Calculations on a 2D sheet of SnSSe in P6_3mc (1 ML) with HSE06@PBE (remark: doubtful) yield an E_vac − E_CBM of 5.2 eV. Calculations on the Co2Pd(11-20) surface in P-3m1 (6.6 Å thick film) with DFT-r2SCAN yield a net magnetization of 1.4 μ_B/atom. Calculations on a neutral C interstitial in dhcp Pd in P63/mmc (36-atom cell, from the pure elements) with DFT-PBEsol yield a formation energy of 0.4 eV. With r2SCAN+rVV10, we obtain for the B19 MoIr(100) surface in Pmma (13.4 Å thick film) (remark: doubtful: it includes the strain energy of another functional's geometry) a surface formation energy of 3.0 J m-2. With DFT-PBEsol, we obtain for the neutral point defect Y_i in LiYS2 in R-3m (28-site supercell) a largest displacement of a host atom of 3.382 angstrom. Calculations on the barium monosilicide(001) surface in Cmcm (4.1 Å thick film) with DFT (LDA) yield a N(EF) of 1.020 states/eV per atom. Calculations on the TaNbAsP(010) surface in Imm2 (10.2 Å thick film) with DFT-PBE (remark: doubtful: it includes the strain energy of another functional's geometry) yield a surface formation energy of 2.5 J m-2. Calculations on the (100) surface of GaNO4 in I-4 (4.5 Å film) with DFT-PBE yield an E_vac − E_CBM of 4.2 eV. Calculations on GaAlAsP in Cm with DFT-PBE (remark: doubtful: it includes the strain energy of another functional's geometry) yield a mixing energy relative to GaAlAs2 and GaAlP2 in the Cm structure of 1.563 meV/atom. Calculations on a neutral In vacancy (next to 4 As) in In2GaAs2Sb in P3m1 (24-atom cell) with DFT-PBE yield an avg. 1NN radial relaxation around the defect (+ outward, − inward) of -0.296 angstrom and a largest displacement of a host atom of 0.319 angstrom. With DFT-HSE06, we obtain for HfZrTiGeO8 in I-4 a computed energy gap of 4.8 eV. With DFT-r2SCAN, we obtain for the L12 Au3Cu(111) surface (11.5 Å thick film) a surface formation energy of 1.0 J m-2. Calculations on the (11-20) surface of KNbS2 in P63/mmc (5.1 Å film) with DFT-PBEsol yield a WF of 3.2 eV. With DFT-PBE, we obtain for Hf2ZrSnO8 in P1 (remark: doubtful: the cell and its end members may not have kept one structure) a mixing energy relative to HfZrO4 and HfSnO4 in the P21 structure of 17.36 meV/atom. Calculations on the (10-10) surface of wurtzite ZnO in P63mc (5.7 Å film) with optB88-vdW yield a surface formation energy of 1.2 J m-2. Calculations on Ba2HgBi2 in Ibam with DFT-PBEsol yield a mean atomic volume of 39 Å³/atom.